Calculations on gaseous ZnC11H23NO in the saturated vapor over solid Zn2(C9H18NO)2(Et)2 (C9H18NO has SMILES CC1(C)CCCC(C)(C)N1[O-]) (P-1 molecular solid, Z(prim) = 1, ordered approximant of a disordered structure) with PBE0-D4//rev-vdW-DF2 (remark: the same calculation in rev-vdW-DF2 missed its lab check on differences between like compounds; melting and decomposition are ignored; this method overstates metal-organics' vapor pressures, on average over tenfold) yield a vapour-phase mole fraction at the temperature where the vapour pressure reaches 1 Torr of 0.0017.

With rev-vdW-DF2, we obtain for gaseous Pb2(hmds)2(OiPr)2 in the saturated vapor over solid Pb2(hmds)2(OiPr)2 (molecular crystal, space group P-1, 1 formula unit per primitive cell) (remark: this method missed its lab check on differences between like compounds; melting and decomposition are ignored; this method overstates metal-organics' vapor pressures, on average over tenfold; this functional's sublimation energies depend on the pseudopotentials) a vapour-phase mole fraction at the temperature where the vapour pressure reaches 1 Torr of 0.87.

With r2SCAN-D4//rev-vdW-DF2, we obtain for gaseous Bi2F10 in the saturated vapor over solid BiF5 (chain structure, space group I4/m, 1 formula unit per primitive cell) (remark: the same calculation in rev-vdW-DF2 missed its lab check on differences between like compounds; melting and decomposition are ignored; the crystal's bond lengths may be wrong, to judge by measurements) a vapour-phase mole fraction at the temperature where the vapour pressure reaches 1 Torr of 0.93.

With r2SCAN-D4//rev-vdW-DF2, we obtain for gaseous In2(mmp)2(Me)4 in the saturated vapor over solid In2(mmp)2(Me)4 (molecular crystal, space group P21/c, 2 formula units per primitive cell) (remark: the same calculation in rev-vdW-DF2 missed its lab check on differences between like compounds; melting and decomposition are ignored; this method overstates metal-organics' vapor pressures, on average over tenfold) a vapour-phase mole fraction at the temperature where the vapour pressure reaches 1 Torr of 1.